DFT results

| formula | symmetry | method | remark | E_mix (ref. YNbO4 and LaNbO4, both I41/a) [meV atom⁻¹] |
|---|---|---|---|---|
| LaYNb2O8 | I-4, tetragonal | SevenNet-0 (machine-learned potential) | doubtful: the cell and its end members may not have kept one structure | 10.95 |